Computed values

- GdYN2 (P4/mmm, #123): MACE-MPA-0 (machine-learned potential) heat of formation -1.69 eV/atom
- MgCd2Zn3O6 (Cm, #8), Cd_Zn[0] (site 1 of 3), 36 atoms per supercell, pure elements as reference: SevenNet-0 (machine-learned potential) formation energy E_f 1.05 eV
- HfTaNbC3 (1 1 0) surface (I4mm, #107), 4.5 Å thin film: DFT-r2SCAN surface energy γ 1.85 J/m^2
- Si-I (0 0 1) surface, 12.2 Å thick hydrogen-passivated film: HSE06@PBE electron affinity 3.59 eV
- C-type La2O3, v_O[0], 40-atom supercell, La-rich conditions: DFT (LDA) (remark: doubtful: it includes the strain energy of another functional's geometry) formation energy E_f 0.56 eV
- Nb2V2CN3 (Cm): DFT-PBE lattice parameter a 10.11 Å, b lattice parameter 3.057 Å, c 5.291 Å, calculated density 7.054 g/cc, ⟨dNN⟩ 2.056 Å, ∠(a, c) of the conventional cell 100.4 deg
- MnP-type FeP (Pnma), (100) surface, 5.1 Å film: DFT-r2SCAN (remark: not the ground state; doubtful) workfunction 4.98 eV
- PtPd (1 1 0) surface (I41/amd, #141), 7.0 Å thin film: DFT-PBE electronic density of states near the Fermi level (within about 0.2 eV) 2.024 states/eV per atom
- TiTaSi2 (11-20) surface (R-3m, #166), 7.2 Å thin film: DFT-PBE ⟨dNN⟩ 2.516 Å, height difference between the highest and lowest nuclei in the film 5.961 Å, shortest interatomic distance 2.454 Å
- ferroelectric NaNO2 (0 1 0) surface, 8.1 Å thin film: PBEsol+D3(BJ) ionization potential 6.20 eV
- alpha′-Ag3In (1 1 1) surface, 9.8 Å thin film: r2SCAN+SOC workfunction 4.40 eV
- half-Heusler MgPtSb (1 1 0) surface (F-43m, #216), 6.7 Å thin film: DFT-PBEsol (remark: doubtful: it includes the strain energy of another functional's geometry) surface energy γ 1.15 J/m^2
- Al4Hf3C6 (R-3m), neutral Al-on-Hf antisite (site 2 of 2), 52-atom cell, from the pure elements: DFT-PBEsol formation energy E_f 4.02 eV
- LaAuAl3 (I4mm): vdW-DF-cx electronic density of states near the Fermi level (within about 0.2 eV) 0.255 states/eV per atom
- TaVO4 (Cmmm, #65), Cl_O (next to 1 Ta and 2 V), 25% Cl doping: DFT (LDA) electronic density of states near the Fermi level (within about 0.4 eV) 0.539 states/eV per atom, spin polarization P close to the Fermi level 46.63 %, net spin magnetic moment per cell 2.731 μ_B, largest local spin magnetic moment μ_spin 2.090 μ_B
- Ta3Ge4Si2 (0 0 1) surface (C2, #5), 20.0 Å thin film: DFT-PBEsol calculated band gap 0.00 eV
- altaite (PbTe), (0 0 1) slab, 6.4 Å thin film: DFT-PBE calculated minimum direct energy gap 1.205 eV; vs lab value: bulk PbTe (rocksalt, Fm-3m): smallest direct gap 0.32 eV (300 K)
- Zr2Sn2SSe7 (Cm, #8): r2SCAN+rVV10 electronic density of states near the Fermi level (within about 0.4 eV) 0.165 states/eV per atom
- W3Ge2Si4 (Fmm2), neutral Si vacancy (next to 5 Si and 5 W), 27-atom cell: rSCAN electronic density of states near the Fermi level (within about 0.4 eV) 0.323 states/eV per atom
- Li12Cl9IBr2 (C2/m, #12): MACE-MPA-0 (machine-learned potential) Hill shear modulus 17.22 GPa, polycrystalline Young's modulus (Hill) 43.48 GPa, ω_max(Γ) of the simulation cell 410.5 cm-1, alloy formation enthalpy from the R-3m parent compounds Li4Cl3Br and Li4Cl3I 0.046 meV per atom
- PbSn2SSe2 (P-3m1), (10-10) surface, 14.5 Å film: DFT-PBE surface energy γ 0.33 J/m^2
- SnSi2O6 (C222, #21): DFT-PBEsol average volume per atom 16.3 Å3/atom
- Ti3MoAl8 (Imm2, #44), v_Al[0] (site 7 of 8), 24 atoms per supercell, pure elements as reference: DFT-r2SCAN (remark: doubtful: it includes the strain energy of another functional's geometry) formation energy E_f 1.72 eV
- WGeSi (I4mm): PET-OMAD-S (machine-learned potential) B0 200 GPa